Calculated properties

harmonic transition-state theory on optB88-vdW//rev-vdW-DF2 predicts that SiH2I2* → SiHI2* + H* on the Si-terminated CoSi2(111) surface with 3.6 CO/nm² preadsorbed (1.12 nm² cell) (remark: the same calculation in rev-vdW-DF2 missed its lab check on clean surfaces' barriers) has a log10 of the forward rate constant in s⁻¹ at 200 °C of 5.4, a log10 of the forward rate constant in s⁻¹ at 300 °C of 6.6, a log10 of the forward rate constant in s⁻¹ at 400 °C of 7.5, a log10 of the reverse rate constant in s⁻¹ at 300 °C, per site at unit coverages of 2.8 and a log10 of the reactive sticking probability at 300 °C, assuming no blocking by the layer of -4.1.

RPBE//rev-vdW-DF2 gives Mo(C6H6)2(ads) on the mixed Mo–Si termination of tetragonal MoSi2(110) (remark: the same calculation in rev-vdW-DF2 missed its lab check) an E_ads (negative if bound) of 0.30 eV and a formation energy (reference species: Mo(s), CH4(g), H2(g)) of 16.13 eV.

r2SCAN+rVV10 predicts that non-polar orthorhombic (Pbcn) Hf0.5Zr0.5O2 with Se on 1.56% of the anion sites (stress-free, one quasi-random Hf16Zr16O63Se cell) has a cell volume normalised by the number of cation sites of 36.90 Å3.

transition-state theory on HSE06-D3(BJ)//r2SCAN+rVV10 with a ωB97M-V cluster correction predicts that the reaction Ga(CH3)3(g) + H* → Ga(CH3)2* + CH4(g) (exchange with a surface group; the two bonds swap partners) at a surface Ge atom next to Si on Si(001)-(2×1):H (2.36 nm² cell) (remark: not checked against measurements) has a base-10 logarithm of the forward reaction rate (s⁻¹ per vacant site) for the gaseous reactant at 1 Torr and 400 °C of -4.4, a base-10 logarithm of the forward reaction rate (s⁻¹ per vacant site) for the gaseous reactant at 1 Torr and 600 °C of -3.0, a base-10 logarithm of the forward reaction rate (s⁻¹ per vacant site) for the gaseous reactant at 1 Torr and 800 °C of -2.2, a base-10 logarithm of the forward reaction rate (s⁻¹ per vacant site) for the gaseous reactant at 1 Torr and 1000 °C of -1.5, a log10(k/s⁻¹) from the adsorbed state at 400 °C of 3.6 and a log10(k/s⁻¹) from the adsorbed state at 600 °C of 5.5.

r²SCAN predicts that Mo at the symmetric Σ9 (114)[1-10] tilt GB in Ir (fcc) (0.8 solute atoms per nm²) (remark: this method missed its lab check; a lower structure may exist) has a lowest segregation energy E_seg,min with respect to the most stable solute site in bulk Ir (negative if bound) of -0.34 eV.

ωB97X-D3(BJ) predicts that gas-phase ligand exchange between ZrHCl3 and SiH4 to form ZrH2Cl2 and SiH3Cl has a r(Zr–H) for the bond formed in the first product of 1.83 Å, a MBO(Zr–H) for the new bond in the first product of 0.97, a partial atomic charge (Hirshfeld) on Zr in product 1 of 0.67 e, a length of the newly formed Si–Cl bond in the second product of 2.05 Å, a Mayer bond order of the new Si-Cl bond in the second product of 1.13 and a Hirshfeld (stockholder) charge on the second product's Si atom of 0.34 e.

r2SCAN molecular dynamics predicts that one impact of a neutral 25 eV Ar atom on bare monoclinic HfO2(-111) (incident at 30° from the normal, on a line that passes 0.55 Å from Hf 1.2 Å below the top and 1.68 Å from O 0.6 Å below the top, slab at 0 K, depths below the host's highest atom, negative above it) (remark: one trajectory, not a mean) has a substrate kinetic energy Ek at 1.2 fs of 0.00 eV, a substrate kinetic energy Ek at 7.1 fs of 0.00 eV, a substrate kinetic energy Ek at 13 fs of 0.00 eV, a substrate kinetic energy Ek at 18.9 fs of 0.02 eV, a substrate kinetic energy Ek at 24.9 fs of 0.25 eV and a substrate kinetic energy Ek at 30.2 fs of 2.68 eV.

HSE06 gives the B_Si-Zr_Si associate in alpha-quartz silicon(IV) oxide (charge 0, spin 1/2, about C1 symmetry, nucleus: Si with 4 O at 1.61 to 1.63 Å, 3.9 Å from the atom with the most spin) a Voronoi spin population of the atom of -0.001 electrons.